r²SCAN run on Dion–Jacobson layered perovskite RbPb2Nb3O10 finished: average volume per atom = 14.9 Å³ per atom
r²SCAN run on tetragonal Ba2PdIn7 (space group P-4m2) finished: average volume per atom = 28.7 Å³ per atom
r²SCAN run on hexagonal Ta4AlC2S (space group P-6m2) finished: ωp = 4.86 eV, vF,rms = 7.15 ×10⁵ m/s, ρ0λ product = 15.5 ×10⁻¹⁶ Ω m², lowest plasma frequency ωp = 2.03 eV, largest principal value of ωp = 5.77 eV, ρλ product along the best axis = 11.2 ×10⁻¹⁶ Ω m²
r²SCAN run on monoclinic MgSc5S6 (space group C2/m) finished: Im ε_inter at ħω = 3 eV = 0.52, Im ε_inter at ħω = 5 eV = 5.5
r2SCAN+rVV10 run on orthorhombic CrO3 (space group Pnma) finished: minimum Cr–O interatomic distance = 1.56 Å
r2SCAN+rVV10 run on orthorhombic CsAgThTe3 (space group Cmcm) finished: average partial charge on cesium by Bader partitioning = 0.78 e, average partial charge on silver by Bader partitioning = 0.02 e, average partial charge on thorium by Bader partitioning = 2.05 e, average partial charge on tellurium by Bader partitioning = -0.95 e
r²SCAN run on rhombohedral Lu3ScO6 (space group R-3) finished: elastic stiffness C15 = 9.6 GPa
r2SCAN shifted to the HSE06 gap run on monoclinic Ba2GeO4 (space group P21/c) finished: threshold energy for direct absorption of 1 per micrometer = 6.03 eV, computed absorption onset energy minus bandgap = 0.21 eV, threshold energy for direct absorption of 10 per micrometer = 6.78 eV, α at 589 nm (direct transitions only) = 0.00 per μm, ideal solar cell efficiency for a 0.5 μm thick absorber with direct absorption only = 0.0 %